1. Mg2O8Sb2Sr [P-3], on the lattice of SrMg2P2O8: HSE06 theoretical minimum direct energy gap 4.801 eV
2. Ba2CaRuSe6 [I4/m], +2.4% biaxial strain in the (001) plane: LDA magnetic moment per atom 0.1 μB per atom
3. Ca3HfO7Ti [I4mm], at 12 GPa: HSE06 theoretical band-gap energy 3.4 eV
4. lanthanum orthotantalate (LaTaO4) [Pbca], +1.2% biaxial strain in the (001) plane: MS1 theoretical minimum direct energy gap 3.064 eV
5. AlAsSSe3 [P1], +1.6% uniaxial strain along [010], other dimensions held: HSE06 theoretical band-gap energy 2.0 eV
6. ordered TlBr0.8I0.2 [C2/m]: HSE06 (remark: doubtful: it includes the strain energy of another functional's geometry) formation energy from the elements -0.9 eV/atom
7. selenium(IV) oxide (SeO2) [Pmc21], +2% biaxial strain in the (010) plane: DSH energy at which optical absorption first reaches 10 per micrometre 6.909 eV, reflectance at 589 nm 9.574 %, real part of the complex refractive index at 589 nm 1.896, optical constant k at λ = 589 nm 0.000, real part of the complex refractive index at 193 nm 2.447, optical constant k at λ = 193 nm 0.000 [measured: unstrained SeO2 (P42/mbc): refractive index = 1.76 (at 589 nm)]
8. Co4AgRu5 [P4/mmm], on the lattice of Co4AgAl5: HSE06 theoretical band-gap energy 0.0 eV